DFT results

crystal	symmetry	system	method	remark	result
Mo(NH)I2(ad) → MoNI2(ad) + H(ad) on β-Mo2N(001) (Mo/N-terminated)	-	-	r2SCAN+rVV10//rev-vdW-DF2	the same calculation in rev-vdW-DF2 missed its lab check; the program warned about an electronic state	reaction barrier measured from the adsorbed reactant 1.27 eV
InAs	#216	Si on In's site at the intrinsic stacking fault on (111), charge q = +1, vs. the same site in the bulk on the polar fault's lower-energy side	r2SCAN (VASP)	not checked against measurements; uncertain by about 0.005 eV from the potential step across the fault	segregation energy in a hexagonally stacked layer 0.4 Å from the fault centre towards the cation face 0.026 eV; site energy at 3.1 Å from the fault center toward the anion face (hexagonal stacking) 0.053 eV; relative energy of the site with local cubic stacking 4.0 Å from the fault midplane on the cation-face side -0.007 eV; relative energy of the site with local cubic stacking 11.1 Å from the fault midplane on the cation-face side 0.000 eV
surface-bound Si(CH3)2(OC(CH3)(CHC(CH3)(O))) on Ru(0001)	-	-	rev-vdW-DF2	-	Bader charge on the adsorbate (net) -0.46 e; work function shift on adsorption at 1 adsorbate per 1.59 nm² -0.79 eV; upper end of the adsorbate's harmonic vibrational spectrum 3051 1/cm
Sc + NH2 dissociation channel of the isolated Sc(NH2) molecule	-	-	ωB97M-V//ωB97X-D3(BJ)	not checked against measurements	ΔE_diss(0 K) 3.58 eV
CrP2	#12	structure optimized with r2SCAN, axes chosen so that a > c > b	PBEsol	-	vF (Fermi-surface average) 3.41 ×10⁵ m/s
polar orthorhombic (Pca21) HfO2 with Al on 6.25% of the cation sites and Nb on 6.25% of the cation sites	-	cell and ions relaxed to zero stress, single Hf28Al2Nb2O64 SQS cell	r2SCAN+rVV10	-	CN_eff(Al) 5.7; average bond distance of Al to its bonded neighbors 1.963 angstrom; CN_eff(Hf) 6.7; average bond distance of Hf to its bonded neighbors 2.124 angstrom; CN_eff(Nb) 6.4; average bond distance of Nb to its bonded neighbors 2.033 angstrom
hydroxylated monoclinic HfO2(-111) surface (2.3 terminal OH/nm², 2.3 bridging OH/nm²)	-	C atom (bonded to 2 H, C and Al; C-C 1.54 Å, C-Al 1.98 Å) of intact adsorbed AlEt3, surface coverage 0.76 nm⁻²	r2SCAN ΔSCF on r2SCAN+rVV10 geometries	its lab check passed, but had no case like this; a bond of the surface opens	C 1s BE (vs. E_vac of the adsorbate-free surface, one-point calibration to experiment) 288.00 eV
[Si(C3H2O4)2(OH)(H2O)]⁻(aq)	-	octahedral, singlet, ligand bound by 4 carboxyl O; ligand, in any protonation state: malonate	ωB97M-V/SMD//B3LYP-D4 with no outer waters	-	highest occupied MO energy -10.237 eV; ε_LUMO (orbital may be diffuse) 0.779 eV; ΔE_solv (continuum model) -283.0 kJ/mol; molecular dipole moment referenced to the center of mass 6.69 D
TiN/Al0.67Sc0.33N/TiN stack in short circuit ((0001)-oriented wurtzite film, Ti-terminated (111) electrodes)	-	12 cation planes in the film, cation-ordered with zigzag chains of the minority species, lattice mismatch taken up by straining the rock-salt TiN, sharp-interface monodomain model	RPBE on r2SCAN+rVV10 geometries	the same calculation in HSE06 missed its lab check; the electrode is strained by up to 5.6%	electron barrier height for polarization directed away from the interface 0.60 eV; n-type Schottky barrier with polarisation pointing towards the interface 1.59 eV; p-type SBH (polarization away from the interface) 2.43 eV; EF − EV at the interface that the polarisation points towards 1.44 eV
SiClF(a) → SiF(a) + Cl(a) on Ti5Si3(0001)-Si/Ti	-	-	rev-vdW-DF2	not checked against measurements; the program warned about an electronic state	reaction energy with each species adsorbed separately -0.88 eV
gaseous SeH(OEt)	-	name: ethoxohydridoselenium	binary-encounter-Bethe (BEB) theory on Hartree-Fock orbitals with an ωB97M-V threshold	not checked against measurements	maximum total EI cross section 11.0 Å²; electron energy at the peak of the ionisation cross section 74 eV
the reaction AlH(CH3)Br* → Al(CH3)Br* + H* on Al/Sc-terminated Al3Sc(111)	-	-	r2SCAN+rVV10//rev-vdW-DF2	the same calculation in rev-vdW-DF2 missed its lab check	reaction barrier measured from the adsorbed reactant 0.01 eV; transition-state energy relative to the gas-phase reactant -1.94 eV
In-Zn-O in the amorphous phase (In:Zn at. ratio 1:1)	-	O atom (bonded to 4 In at 2.11 to 2.27 Å), sample 4, generated by quenching, no defect introduced	r2SCAN with semicore states	such values missed their lab check; a learned potential made the glass	nuclear quadrupole coupling constant C_Q of ¹⁷O 1.12 MHz
gaseous SnF4(SMe2)	-	name: (dimethyl sulfide)tetrafluorotin	binary-encounter-Bethe (BEB) theory on Hartree-Fock orbitals with an ωB97M-V threshold	not checked against measurements	total electron-impact ionization cross section at 12 eV 0.129 Å²; total electron-impact ionization cross section at 15 eV 0.546 Å²; total electron-impact ionization cross section at 20 eV 2.58 Å²; total electron-impact ionization cross section at 30 eV 7.28 Å²; total electron-impact ionization cross section at 50 eV 12.1 Å²; total electron-impact ionization cross section at 70 eV 13.8 Å²
a-InGaZnO4 model prepared by cooling at 270 K/ps	-	O atom (bonded to 1 Ga and 3 Zn; 2.72 Å from the defect) at an O vacancy holding one H (charge +1; as H on metal; the missing O was bonded to 2 In and 2 Zn; nearest metals Zn at 1.8 Å, Zn at 1.8 Å, In at 2.6 Å, In at 2.7 Å and Ga at 2.8 Å)	LAK on r2SCAN geometries	such values missed their lab check; a learned potential made the glass; the sign means little, as η is near 1	nuclear quadrupole coupling constant C_Q of ¹⁷O -2.70 MHz
V_O in a TiN(001)/a-Ta2O5/TiN(001) stack	-	2.1 angstrom from the electrode's outer atomic plane at interface no. 1, bonding partners 2 Ta and 1 Ti, 8.6×10¹³ per square centimetre	HSE06	one site in one model; not checked against measurements	defect formation energy for electrons exchanged with the electrode Fermi level, with respect to O2 molecules 5.71 eV; energy to scavenge this O into the electrode by exchange with an inner N, which moves towards or into the interface (ΔE < 0 favourable) 6.59 eV; energy cost of moving oxygen from this site into an existing nitrogen vacancy in the electrode (negative when favourable) 1.54 eV; E(O moved to nearer interface) − E(O at this site) 2.42 eV
zinc-blende AlAs	F-43m	Sb on As's site, in the growth that favours it most, with chemical potentials relative to the elements of 0 eV for Sb and -0.71 eV for As	r2SCAN with HSE06 band edges	the defect may not keep this charge in a larger cell; not checked against measurements	defect formation energy ΔHD,q (q = +2, EF = EV) 0.74 eV; defect formation energy ΔHD,q (q = +1, EF = EV) 0.36 eV
(10-10) surface of wurtzite ZnO with 8.9 HCl per nm² adsorbed on the bare surface	-	removal of one surface atom as ZnCl2(g), 1.34 nm² supercell	r2SCAN+rVV10	not checked against measurements; a rebuilt layer, which a real surface needn't reach; an upper bound	removal energy at the easiest site found, with any ligands taken from the surface 2.09 eV
lithium- and phosphorus-codoped wurtzite GaN, with 8.33% and 8.33% of cation sites occupied, respectively	-	stress-free, Ga40Li4P4N48 SQS supercell, one configuration, monodomain	r2SCAN+rVV10	not checked against measurements; functionals disagree widely	e33 0.48 C/m²
interstitial H near the interface of SiO2 with GaN of either polarity	-	in SiO2 (amorphous), d = 0.1 Å from interface 2 with GaN(000-1), N face, bonded to 1 N and to 1 Si in charge states +1 and -1, respectively	TASK	one site in one model; one charge is only metastable; the H stays a proton, with its electrons on the stack's own atoms; the same calculation in HSE06 missed its lab check	Fermi level position above the GaN VBM where the stable charge state changes between +1 and 0 3.83 eV
pyrrole adsorbed on bare Mo(110)	-	coverage 0.89 per nm², intact	r2SCAN+rVV10	this method missed its lab check	E_ads (negative for stable adsorption) -2.49 eV
gas-phase dissociative electron attachment e⁻ + ZrMe4 → ZrMe3 + CH3⁻	-	-	B2GP-PLYP-D3(BJ)//ωB97X-D3(BJ)	not checked against measurements	0 K thermochemical limit for the reaction 3.23 eV
pristine Co(0001)	-	reaction Hf(NMe2)4 → C8H23HfN4* + H* (by C-H scission; Hf(NMe2)4 = tetrakis(dimethylamido)hafnium) at a full inhibitor layer of acetic acid (bound by AcOH → C2H3O2* + ½ H2; 6.8 per nm²), less one molecule per cell,, in-plane cell area 1.47 nm², pressure of the gas 10 Pa	transition-state theory on optB88-vdW//r2SCAN+rVV10	not checked against measurements; a product has no bond to the surface, and might desorb; an unconfirmed saddle; with estimated vibrations	log10(k_rev/s⁻¹) at 250 °C 7.0
polar o-phase (Pca21) Hf0.5Zr0.5O2 (011) film with 8 layers of metal ions and vacuum on both sides	-	c as the polar axis, Hf and Zr alternating plane by plane, each face of the 37 Å² slab cell carrying 3 × (NH instead of O)	r2SCAN+rVV10	not checked against measurements; it may have no barrier to the lower form; only metastable	distance between cation planes 7 and 8, counting from the positively polarised side 1.577 angstrom